DFT results

Compound & Space group & Case & Functional & Remark & Result \\
\hline
I_Ru in Ru(10$\bar{1}$0) (site depth 0.7 Å) & - & I moves off-site on relaxation & RPBE on rescaled rev-vdW-DF2 geometries & the same calculation in rev-vdW-DF2 missed its lab check on pure metals & E$_{f}$(I_Ru) vs. HI(g) − 0.5 H$_{2}$(g) and solid Ru -0.89 eV; energy of the impurity at this site relative to the same kind of site 4.6 Å deep (negative means more stable here) -5.13 eV \\
wurtzite GaN & - & (0001) film at -1% biaxial strain & r2SCAN & the same calculation in r2SCAN+rVV10 missed its lab check & ion-clamped dielectric constant perpendicular to c 5.29; electronic dielectric constant along [0001] 5.54 \\
amorphous SiO$_{2}$ film surface with an areal OH density of 4.1/nm² & - & bis(cyclopentadienyl)dimethylhafnium adsorbed on a full inhibitor layer of acetic acid (bound by AcOH + OH* → C2H3O2* + H2O; 3.4 per nm²), less one molecule per cell,, simulation cell cross-section 1.45 nm² & transition-state theory on r2SCAN+rVV10 & not checked against measurements; one patch of a glass that a learned potential made; the slab has a lower form; with estimated vibrations & molecular desorption activation energy from the local Arrhenius slope at 250 °C 0.66 eV; log10 of the desorption prefactor of the molecularly adsorbed species in s⁻¹ at 250 °C 17.8; log10 of the molecular desorption rate constant in s⁻¹ at 150 °C 9.9; log10 of the molecular desorption rate constant in s⁻¹ at 250 °C 11.4; log10 of the molecular desorption rate constant in s⁻¹ at 350 °C 12.4 \\
LiAg$_{2}$Al intermetallic & #225 & - & LAK & not checked against measurements & ballistic conductance per unit area across the (001) plane 0.856 ×10¹⁵ S/m²; ballistic conductance per unit area across the (110) plane 0.844 ×10¹⁵ S/m²; ballistic conductance per unit area across the (111) plane 0.873 ×10¹⁵ S/m²; average Sharvin conductance per unit area over all plane orientations 0.858 ×10¹⁵ S/m² \\
free-standing (01-11) film of 6 cation layers cut from hexagonal (P-3m1) La2O3 & - & Miller indices referred to a 3.9 × 3.9 × 6.1 Å cell, 2×1 surface cell, 5 H$_{2}$O adsorbed per 55 Å² cell on each surface & r2SCAN+rVV10 & this method missed its lab check & surface energy γ (mean of both faces, relative to the crystal and free H2O at 0 K) -0.80 J m⁻²; mean H$_{2}$O uptake energy per molecule, relative to the adsorbate-free film (negative if downhill) -1.182 eV \\
borosilicate glass with four B to 15 Si (modelled as Si30B8O72) & - & one Ar atom & PBE0-D3(BJ) on r2SCAN+rVV10 geometries & not checked against measurements; the glass is a bond-switching model & median E$_{a}$ for permeation (highest transition state on the easiest route through the glass vs. the free gas, n = 5 cells) 0.99 eV; diffusion energy barrier ΔE$_{diff}$ (top of the easiest pathway through the glass, with the lowest-energy site as zero), median value for 5 cells 1.21 eV \\
W on Hf's site in a stack of orthorhombic Hf0.5Zr0.5O2 between W(001) electrodes & - & interface 1, 1.7 Å from the electrode's outermost plane, site with 6 O neighbours, 7.5×10¹³ per cm² & r2SCAN & one site in one model; the defect moves or rebonds away from this site; includes another atom's leaving its site & defect-to-electrode electron transfer (Bader charge analysis) -1.45; shortest bond length of the W atom, to O 2.01 angstrom; charge state of the W atom by Bader charge partitioning 0.15 e \\
thermal ALD of TiAl on Al-terminated γ-TiAl(110) from Ti(N(CH3)2)2Cl2, then AlH3(N(CH3)3) & - & doses: 10 Pa for 2 s then 100 Pa for 10 s, with 5 s purges & a mean-field microkinetic model on r2SCAN+rVV10//rev-vdW-DF2 (worse than guessing on published processes) & this model missed its lab check; growth from the precursor alone may be false; the model has no sink for the precursor's carbon, so any that stays limits growth; some by-products' volatility is assumed; saturation is unsure, as dense layers rebuild the surface; the slab's lower magnetic state isn't used; no growth of TiAl, with solid TiN favoured; that may be false, as this functional puts deposition too far uphill & net Al gain per ALD cycle at a substrate temperature of 100 °C 0.00 atoms/nm²; net Ti gain per ALD cycle at a substrate temperature of 100 °C 0.00 atoms/nm² \\
the gas-phase ligand exchange InCp + Al(CH3)3 → In(CH3) + Al(CH3)2Cp & - & - & ωB97M-V//ωB97X-D3(BJ) & not checked against measurements & molar reaction enthalpy Δ$_{r}$H at T = 298 K 99.7 kJ mol⁻¹; reaction free energy ΔG at 100 °C and 1 bar 97.0 kJ mol⁻¹; reaction free energy ΔG at 200 °C and 1 bar 96.3 kJ mol⁻¹; reaction free energy ΔG at 300 °C and 1 bar 95.5 kJ mol⁻¹; reaction free energy ΔG at 400 °C and 1 bar 94.8 kJ mol⁻¹ \\
Si$_{3}$H$_{8}$* + F* → SiH$_{3}$SiH$_{2}$SiH$_{2}$* + HF* on Si-terminated RhSi(011) (MnP-type, b < a < c) & - & - & r2SCAN+rVV10//rev-vdW-DF2 & not checked against measurements & reaction energy with each species adsorbed separately 0.52 eV \\
Pt(MeCp) adsorbed on Si-terminated PtSi(011) (axes b < a < c) & - & - & rev-vdW-DF2 & - & net Bader charge of the adsorbate -0.97 e; adsorbate-induced work function change, one adsorbate per 1.58 nm² -0.55 eV; highest harmonic wavenumber of the adsorbate 3113 cm⁻¹ \\
H transfer from adsorbed CHCHC to the Si/Ti-terminated C54-TiSi$_{2}$(131) surface (unit cell with a < b < c) to give CCHC* and H* & - & - & optB88-vdW//rev-vdW-DF2 & not checked against measurements & reaction energy with each species adsorbed separately 0.27 eV \\